DFT results

[scalar-relativistic ωB97M-V] free pair of neutral zinc and barium atoms, most stable electronic state found, E = 0 for the dissociated atoms (remark: not checked against measurements): pair potential V(r) at r = 0.7 Å = 776.3 eV, pair potential V(r) at r = 0.8 Å = 466.2 eV, pair potential V(r) at r = 0.9 Å = 282.8 eV, pair potential V(r) at r = 1 Å = 176.8 eV, pair potential V(r) at r = 1.1 Å = 114.7 eV, pair potential V(r) at r = 1.2 Å = 76.70 eV
[scalar-relativistic Hartree-Fock] free pair of neutral iodine and lutetium atoms, most stable electronic state found, E = 0 for the dissociated atoms (remark: not checked against measurements): pair potential V(r) at r = 1.5 Å = 45.07 eV, pair potential V(r) at r = 1.6 Å = 31.47 eV, pair potential V(r) at r = 1.8 Å = 13.99 eV, pair potential V(r) at r = 2 Å = 4.865 eV, pair potential V(r) at r = 2.2 Å = 0.132 eV, pair potential V(r) at r = 2.4 Å = -2.216 eV
[scalar-relativistic PBE0] free pair of neutral oxygen and arsenic atoms, most stable electronic state found, E = 0 for the dissociated atoms (remark: not checked against measurements): pair potential V(r) at r = 1 Å = 33.30 eV, pair potential V(r) at r = 1.1 Å = 15.79 eV, pair potential V(r) at r = 1.2 Å = 5.633 eV, pair potential V(r) at r = 1.3 Å = -0.037 eV, pair potential V(r) at r = 1.4 Å = -3.001 eV
[scalar-relativistic r²SCAN] free pair of neutral oxygen and zinc atoms, most stable electronic state found, E = 0 for the dissociated atoms (remark: not checked against measurements): pair potential V(r) at r = 0.125 Å = 11406.6 eV, pair potential V(r) at r = 0.15 Å = 8210.2 eV, pair potential V(r) at r = 0.2 Å = 4651.9 eV, pair potential V(r) at r = 0.25 Å = 2907.4 eV, pair potential V(r) at r = 0.3 Å = 1958.6 eV, pair potential V(r) at r = 0.35 Å = 1351.2 eV
[scalar-relativistic r²SCAN] free pair of neutral nickel and selenium atoms, most stable electronic state found, E = 0 for the dissociated atoms (remark: not checked against measurements): pair potential V(r) at r = 2 Å = -3.489 eV
[scalar-relativistic r²SCAN] an isolated pair of neutral H and Ga atoms, lowest electronic state found, relative to the separate atoms (remark: not checked against measurements): pair potential V(r) at r = 0.25 Å = 414.0 eV, pair potential V(r) at r = 0.3 Å = 267.0 eV, pair potential V(r) at r = 0.35 Å = 179.8 eV, pair potential V(r) at r = 0.4 Å = 125.9 eV, pair potential V(r) at r = 0.45 Å = 91.29 eV, pair potential V(r) at r = 0.5 Å = 68.01 eV
[scalar-relativistic Hartree-Fock] free pair of neutral sodium and mercury atoms, most stable electronic state found, E = 0 for the dissociated atoms (remark: not checked against measurements): pair potential V(r) at r = 0.6 Å = 746.9 eV, pair potential V(r) at r = 0.7 Å = 442.1 eV, pair potential V(r) at r = 0.8 Å = 274.3 eV, pair potential V(r) at r = 0.9 Å = 176.4 eV, pair potential V(r) at r = 1 Å = 115.7 eV, pair potential V(r) at r = 1.1 Å = 76.44 eV
[scalar-relativistic LDA] free pair of neutral beryllium and technetium atoms, most stable electronic state found, E = 0 for the dissociated atoms (remark: not checked against measurements): pair potential V(r) at r = 0.35 Å = 1023.9 eV, pair potential V(r) at r = 0.4 Å = 719.5 eV, pair potential V(r) at r = 0.45 Å = 517.4 eV, pair potential V(r) at r = 0.5 Å = 380.6 eV, pair potential V(r) at r = 0.6 Å = 218.0 eV, pair potential V(r) at r = 0.7 Å = 130.1 eV
[scalar-relativistic ωB97M-V] free pair of neutral chromium and bismuth atoms, most stable electronic state found, E = 0 for the dissociated atoms (remark: not checked against measurements; lacks spin-orbit coupling, which matters here): pair potential V(r) at r = 1.8 Å = 6.744 eV, pair potential V(r) at r = 2 Å = 1.860 eV, pair potential V(r) at r = 2.2 Å = -0.312 eV, pair potential V(r) at r = 2.4 Å = -1.179 eV
[scalar-relativistic PBE0] free pair of neutral calcium and tellurium atoms, most stable electronic state found, E = 0 for the dissociated atoms (remark: not checked against measurements): pair potential V(r) at r = 2 Å = 1.990 eV, pair potential V(r) at r = 2.2 Å = -1.032 eV, pair potential V(r) at r = 2.4 Å = -2.383 eV
[scalar-relativistic PBE0] free pair of neutral technetium and lead atoms, most stable electronic state found, E = 0 for the dissociated atoms (remark: not checked against measurements): pair potential V(r) at r = 0.4 Å = 7975.0 eV, pair potential V(r) at r = 0.45 Å = 5569.4 eV, pair potential V(r) at r = 0.5 Å = 3999.7 eV, pair potential V(r) at r = 0.6 Å = 2214.9 eV, pair potential V(r) at r = 0.7 Å = 1287.2 eV, pair potential V(r) at r = 0.8 Å = 761.8 eV
[scalar-relativistic PBE0] free pair of neutral rhodium and tantalum atoms, most stable electronic state found, E = 0 for the dissociated atoms (remark: not checked against measurements): pair potential V(r) at r = 0.8 Å = 633.7 eV, pair potential V(r) at r = 0.9 Å = 370.4 eV, pair potential V(r) at r = 1 Å = 219.3 eV